Simulation summary

| Formula | Symmetry | Case | Method | Remark | Result |
|---|---|---|---|---|---|
| GeSi10C | P3m1 | (0001)-plane biaxial strain: -2% | GGA-PBEsol | - | volume 18.0 Å³ per atom |
| Ga2SSe2 | I41md | - | GGA-PBEsol | - | hole mass (harmonic mean over directions) 0.382 m_e; shear modulus (Hill average) 11.20 GPa; Young's modulus (Hill average) 29.54 GPa; elastic constant C11 72.66 GPa; elastic constant C12 13.56 GPa; elastic constant C13 8.75 GPa |
| B2 MnPd | Pm-3m | +2% biaxial strain in the (110) plane | GGA-PBEsol | not the ground state | net moment 2.20 μB per atom |
| Mg3Zn4Se7 | R3 | - | PET-OMat-S (machine-learned potential) | - | elastic constant C44 18.68 GPa; Poisson's ratio (Hill average) 0.313; longitudinal speed of sound in a polycrystal 4.347 km/s; transverse speed of sound in a polycrystal 2.268 km/s; elastic Debye temperature 258.2 K |
| Sr3ZnO | Pm-3m | on the lattice of Ca3ZnO | GGA-PBEsol | - | density of states within about 0.2 eV of the Fermi level 0.821 states/eV per atom; Drude plasma energy (mean over directions) 3.513 eV; resistivity times mean free path, ρλ (mean over directions) 15.79 10⁻¹⁶ Ω m² |
| Pt3Al | Pm-3m | - | PET-MAD-S 1.6 (machine-learned potential) | - | lowest optical phonon at the zone centre (negative if imaginary) 105.9 cm⁻¹ |
| WVC2 | P-6 | - | r2SCAN+SOC | - | volume 10.6 Å³ per atom |
| CrNi4 | I4/m | - | BLYP | - | density of states within about 0.2 eV of the Fermi level 1.403 states/eV per atom |